PdRu8 (space group I4/mmm); HSE06 hybrid DFT; calculated electronic band gap 0.00 eV
MgGa2GeO6 (space group R3, #146); HSE06+BSE; median optical transition energy 9.767 eV
BiVO3 (space group R3c, #161); LAK; mean density of states in a window of roughly ±0.2 eV centred on EF 0.547 states/eV per atom; spin polarization near EF 100 %; highest spin magnetic moment among all atomic sites 1.866 μ_B
C4H4GaI3N2 (space group P-1, #2), (001) in-plane biaxial strain of -1.6%; DFT-LDA (remark: doubtful); hole effective mass mh* harmonically averaged over directions 1.916 m_0